First-principles data

Y2Cu2O2SeS [P4mm]; r2SCAN with spin–orbit coupling; intrinsic electrical conductivity divided by the relaxation time at 900 K: 7.7e-05 ×10¹⁸ per Ω m s
Sr6GaN5 [P63/mcm]; HSE06 with spin–orbit coupling; intrinsic electrical conductivity divided by the relaxation time at 600 K: 8.9e-05 ×10¹⁸ per Ω m s
Ca2Mg2CuP3 [P63/mmc]; r2SCAN with spin–orbit coupling (remark: The undoped crystal's own electrons and holes change the coefficient by 10 μV/K or more up to 10¹⁹ per cm³ at 900 K, and the second set's often at heavier doping and lower temperature too. Those values hang on the gap, and on giving electrons and holes the same relaxation time. r2SCAN usually makes a gap too narrow. HSE06 gives these bands a gap of 1.15 eV); intrinsic electrical conductivity divided by the relaxation time at 600 K: 0.0080 ×10¹⁸ per Ω m s; intrinsic electrical conductivity divided by the relaxation time at 900 K: 0.15 ×10¹⁸ per Ω m s
SrPd3O4 [Pm-3n]; HSE06 with spin–orbit coupling; intrinsic electrical conductivity divided by the relaxation time at room temperature: 0.014 ×10¹⁸ per Ω m s; intrinsic electrical conductivity divided by the relaxation time at 600 K: 0.43 ×10¹⁸ per Ω m s; intrinsic electrical conductivity divided by the relaxation time at 900 K: 1.8 ×10¹⁸ per Ω m s
BaSrBi2O6 [P21]; r2SCAN with spin–orbit coupling (remark: The undoped crystal's own electrons and holes change the coefficient by 10 μV/K or more up to 10¹⁸ per cm³ at 600 K and up to 10¹⁹ at 900 K, and the second set's often at heavier doping and lower temperature too. Those values, of which some even have their sign reversed, hang on the gap, and on giving electrons and holes the same relaxation time. r2SCAN usually makes a gap too narrow. HSE06 gives these bands a gap of 1.01 eV); intrinsic conductivity normalised by the scattering time τ along the axis of highest σ at room temperature: 4.2e-05 ×10¹⁸ per Ω m s; σ/τ (no doping, second principal direction, T = 300 K): 4.1e-05 ×10¹⁸ per Ω m s
Ba2ZnSbP [P21/m]; r2SCAN with spin–orbit coupling (remark: The undoped crystal's own electrons and holes change the coefficient by 10 μV/K or more up to 10¹⁸ per cm³ at 600 K and up to 10¹⁹ at 900 K, and the second set's often at heavier doping and lower temperature too. Those values hang on the gap, and on giving electrons and holes the same relaxation time. r2SCAN usually makes a gap too narrow. HSE06 gives these bands a gap of 0.92 eV); intrinsic electrical conductivity divided by the relaxation time at room temperature: 1.5e-05 ×10¹⁸ per Ω m s
Ca2CdP2 [Cmc21]; HSE06 with spin–orbit coupling; a-axis electrical conductivity per relaxation time σ/τ of the undoped material at 900 K: 4.9e-05 ×10¹⁸ per Ω m s; σb/τ (undoped, 900 K): 1.5e-05 ×10¹⁸ per Ω m s; undoped electrical conductivity over relaxation time along the c axis at 900 K: 1.4e-05 ×10¹⁸ per Ω m s
LaYCu2O2S2 [P4mm]; r2SCAN with spin–orbit coupling; a-axis electrical conductivity per relaxation time σ/τ of the undoped material at 900 K: 7e-05 ×10¹⁸ per Ω m s; undoped electrical conductivity over relaxation time along the c axis at 900 K: 1.6e-05 ×10¹⁸ per Ω m s
Ba4Bi3SbO12 [C2/m]; HSE06 with spin–orbit coupling; intrinsic electrical conductivity divided by the relaxation time at 600 K: 2.2e-05 ×10¹⁸ per Ω m s
ε-GaSe; r2SCAN with spin–orbit coupling; a-axis electrical conductivity per relaxation time σ/τ of the undoped material at 600 K: 3.7e-06 ×10¹⁸ per Ω m s; undoped electrical conductivity over relaxation time along the c axis at 600 K: 7.7e-06 ×10¹⁸ per Ω m s
ordered Mg0.2Zn0.8Te [P3m1]; HSE06 with spin–orbit coupling; a-axis electrical conductivity per relaxation time σ/τ of the undoped material at 900 K: 1.4e-05 ×10¹⁸ per Ω m s; undoped electrical conductivity over relaxation time along the c axis at 900 K: 5.3e-06 ×10¹⁸ per Ω m s
Tl3SbS4 [P-1]; HSE06 with spin–orbit coupling; intrinsic electrical conductivity divided by the relaxation time at 900 K: 6.6e-05 ×10¹⁸ per Ω m s
Nb5Ga13 [Cmmm]; r2SCAN with spin–orbit coupling (remark: The undoped crystal's own electrons and holes change the coefficient by 10 μV/K or more up to 10²¹ per cm³ at 300 K, up to 10²¹ at 600 K and up to 10²¹ at 900 K, and the second set's often at heavier doping and lower temperature too. Those values hang on the overlap, and on giving electrons and holes the same relaxation time. HSE06 gives these bands no gap); undoped electrical conductivity over relaxation time along the c axis at room temperature: 230 ×10¹⁸ per Ω m s; undoped electrical conductivity over relaxation time along the c axis at 600 K: 230 ×10¹⁸ per Ω m s; undoped electrical conductivity over relaxation time along the c axis at 900 K: 230 ×10¹⁸ per Ω m s
Sb2S3 [P-1]; r2SCAN with spin–orbit coupling; intrinsic conductivity normalised by the scattering time τ along the axis of highest σ at 900 K: 6.2e-05 ×10¹⁸ per Ω m s; σ/τ (no doping, second principal direction, T = 900 K): 4.2e-05 ×10¹⁸ per Ω m s; undoped electrical conductivity over relaxation time along the third principal axis at 900 K: 1.6e-05 ×10¹⁸ per Ω m s
alpha-Ti3AlC2; HSE06 with spin–orbit coupling; undoped electrical conductivity over relaxation time along the c axis at room temperature: 65 ×10¹⁸ per Ω m s; undoped electrical conductivity over relaxation time along the c axis at 600 K: 69 ×10¹⁸ per Ω m s; undoped electrical conductivity over relaxation time along the c axis at 900 K: 75 ×10¹⁸ per Ω m s
ordered GeTe0.8Se0.2 [C2/m]; r2SCAN with spin–orbit coupling (remark: The undoped crystal's own electrons and holes change the coefficient by 10 μV/K or more up to 10¹⁸ per cm³ at 300 K, up to 10¹⁹ at 600 K and up to 10²⁰ at 900 K, and the second set's often at heavier doping and lower temperature too. Those values hang on the gap, and on giving electrons and holes the same relaxation time. r2SCAN usually makes a gap too narrow. HSE06 gives these bands a gap of 0.27 eV); intrinsic electrical conductivity divided by the relaxation time at 900 K: 14 ×10¹⁸ per Ω m s